According to r2SCAN+rVV10, an unsupported 6-cation-layer HfO$_{2}$ ($\bar{1}$11) slab cleaved from the monoclinic P21/c phase (with 2 H2O taken up on each face, doped with 2 N for O and 1 O vacancy per 44 Å² cell, dopants in the middle layers) (remark: not checked against measurements) has a mean number of cations bound to N of 4, an average nearest-neighbor bond length of N of 2.120 Å, an average atoms-in-molecules (AIM) charge on nitrogen of -1.70 e, a shortest distance from O vacancy to N of 2.23 Å, a min. N–N pair distance of 3.68 Å and an average change in host bond vectors far from the dopant sites of 0.02 Å.